{"compound": "SrMg3Cu2", "space_group": "P6/mmm", "method": "GGA-PBEsol", "C33 [GPa]": 89.62, "C44 [GPa]": 29.34, "free-carrier plasma energy averaged over all directions [eV]": 5.887, "ħω_p,ab [eV]": 5.154, "Drude plasma energy ħω_p along the c axis [eV]": 7.131, "direction-averaged ρλ [10⁻¹⁶ Ω m²]": 11.15}
{"compound": "rhombohedral HgSnS2", "space_group": "R-3m, #166", "method": "PET-OMat-S (machine-learned potential)", "remark": "without LO-TO splitting", "highest Γ-point phonon frequency [cm-1]": 191}
{"compound": "orthorhombic Sr2Pt2Cd", "space_group": "Immm, #71", "method": "SCAN", "DOS near E_F (about ±0.2 eV) [states/eV per atom]": 0.417}
{"compound": "Co4AgRuAl4", "space_group": "P2/m", "method": "PBEsol+SOC", "total magnetic moment per atom [Bohr magnetons per atom]": 0.50}
{"compound": "trigonal ordered Zn0.25Cd0.75Te", "space_group": "P3m1, #156", "method": "PBEsol+U", "directional harmonic mean hole mass ⟨1/m_h*⟩⁻¹ [m₀]": 0.168}
{"compound": "BaMg2As2O8", "space_group": "R-3", "system": "at 4.5 GPa", "method": "GGA-PBEsol", "remark": "without LO-TO splitting", "highest Γ-point phonon frequency [cm-1]": 896}
{"compound": "cubic CsPbCl3", "space_group": "Pm-3m, #221", "system": "in the unit cell of CsYbCl3", "method": "SevenNet-0 (machine-learned potential)", "lowest zone-centre optic mode frequency (negative when imaginary) [cm-1]": -36.14}
{"compound": "monoclinic ordered PbSe0.2Te0.8", "space_group": "C2/m, #12", "system": "+2% biaxial strain parallel to (010)", "method": "GFN1-xTB (tight binding)", "strain-induced change in total energy [meV/atom]": 12.28, "mean in-plane normal stress in the tension-positive convention [GPa]": 3.255}
{"compound": "RbSbO2", "space_group": "C2/c", "method": "HSE06 hybrid DFT", "mean atomic volume [Å³/atom]": 21.8}
{"compound": "WCu4Al3", "space_group": "P4/mmm", "method": "optB88-vdW", "DOS near E_F (about ±0.2 eV) [states/eV per atom]": 0.299}
{"compound": "orthorhombic V5Al", "space_group": "Cmmm, #65", "system": "pressure: 5 GPa", "method": "GGA-PBEsol", "mean atomic volume [Å³/atom]": 12.9}
{"compound": "MnFe7N2", "space_group": "I4/mmm", "method": "r2SCAN meta-GGA", "remark": "not the ground state; doubtful: two programs disagree under PBEsol", "cell parameter a [angstrom]": 5.341, "nearest-neighbor distance averaged over all atoms [angstrom]": 2.057}
{"compound": "orthorhombic VRh", "space_group": "Cmmm, #65", "system": "+1.5% biaxial strain parallel to (100)", "method": "r2SCAN meta-GGA", "remark": "without LO-TO splitting", "highest Γ-point phonon frequency [cm-1]": 330}
{"compound": "rhombohedral ordered AlAs0.5Sb0.5", "space_group": "R3m, #160", "method": "AM05", "remark": "doubtful: it includes the strain energy of another functional's geometry", "formation energy from the elements [eV atom⁻¹]": -0.21}
{"compound": "cubic FrRbTiCl6", "space_group": "F-43m, #216", "method": "GGA-PBEsol", "isotropic shear modulus μ (Hill approximation) [GPa]": 6.01, "polycrystalline Young's modulus (Hill) [GPa]": 15.43, "C11 [GPa]": 18.05, "C12 [GPa]": 8.79, "C44 [GPa]": 7.16}
{"compound": "Y2SSe2", "space_group": "Immm", "system": "-3% biaxial strain in the (100) plane", "method": "DD-r²SCANH", "computed E_g (direct) [eV]": 2.706}
{"compound": "orthorhombic V3SnO8", "space_group": "Immm, #71", "method": "HSE06 hybrid DFT", "total magnetic moment per atom [Bohr magnetons per atom]": 0.25}
{"compound": "GaAl2PAs2", "space_group": "I-4m2", "system": "-1% uniaxial strain along [001]", "method": "vdW-DF3-opt1", "computed E_g (direct) [eV]": 1.388}
{"compound": "orthorhombic Mg3Y6Cu2Ni", "space_group": "Cmmm, #65", "system": "-0.5% biaxial strain parallel to (010)", "method": "GGA-PBEsol", "computed band-gap energy [eV]": 0.00}
{"compound": "Rb4PbP2", "space_group": "R-3m", "method": "GGA-PBEsol", "DOS near E_F (about ±0.2 eV) [states/eV per atom]": 1.222, "isotropic shear modulus μ (Hill approximation) [GPa]": 6.14, "polycrystalline Young's modulus (Hill) [GPa]": 15.85, "C11 [GPa]": 23.41, "C12 [GPa]": 9.81, "C13 [GPa]": 7.02}
{"compound": "tetragonal RuTiAl", "space_group": "I4mm, #107", "system": "+2.25% [110]/[001] shear strain", "method": "HSE06 hybrid DFT", "computed band-gap energy [eV]": 0.00}
{"compound": "trigonal ordered Cd0.5Zn0.5O", "space_group": "P3m1, #156", "method": "PET-OMAD-S (machine-learned potential)", "directionally averaged lattice thermal conductivity κ_L at 300 K [W/mK]": 4.297, "κ_L (⊥ c, 300 K) [W/mK]": 5.274, "κ_ph ∥ c at 300 K [W/mK]": 2.342, "direction-averaged lattice contribution to the thermal conductivity at 300 K with every element isotopically pure [W/mK]": 4.409}
{"compound": "tetragonal ordered Sc0.25In0.25Al0.5N", "space_group": "P-4m2, #115", "method": "BLYP", "directional harmonic mean hole mass ⟨1/m_h*⟩⁻¹ [m₀]": 1.042}
{"compound": "trigonal Cd3Se2Te", "space_group": "P3m1, #156", "method": "r²SCAN-L", "computed E_g (direct) [eV]": 0.450}
{"compound": "monoclinic ordered Sn0.25Ge0.75O2", "space_group": "P2/m, #10", "method": "TPSSh", "computed band-gap energy [eV]": 2.57}
{"compound": "tetragonal SrRhAl6", "space_group": "P4/mmm, #123", "method": "r2SCAN meta-GGA", "resistivity ρ at 300 K [μΩ-cm]": 14.1}
{"compound": "orthorhombic FrCsRb2Pt2H4", "space_group": "Amm2, #38", "method": "PET-MAD-S 1.6 (machine-learned potential)", "compression modulus [GPa]": 16}
{"compound": "orthorhombic Sr2MnO3", "space_group": "Immm, #71", "method": "GGA-PBEsol", "DOS near E_F (about ±0.2 eV) [states/eV per atom]": 0.186, "spin polarization near E_F [%]": -21.95, "isotropic shear modulus μ (Hill approximation) [GPa]": 65.81, "polycrystalline Young's modulus (Hill) [GPa]": 162.2, "largest single-site spin moment (m_max) [μ_B]": 2.741, "polycrystalline Poisson's ratio ν (Hill average)": 0.233}
{"compound": "CaSrNF", "space_group": "R3m", "method": "HSE06 hybrid DFT", "computed E_g (direct) [eV]": 2.708}
{"compound": "monoclinic SrAgI2Br", "space_group": "C2, #5", "system": "in the unit cell of BaAgI2Br", "method": "GGA-PBEsol", "remark": "without LO-TO splitting", "highest Γ-point phonon frequency [cm-1]": 137}
{"compound": "tetragonal Rb2N3I", "space_group": "P4/mbm, #127", "method": "r2SCAN meta-GGA", "lowest zone-centre optic mode frequency (negative when imaginary) [cm-1]": 48.65}
{"compound": "cubic TaWMoRu", "space_group": "F-43m, #216", "method": "r2SCAN meta-GGA", "formation energy from the elements [eV atom⁻¹]": -0.10}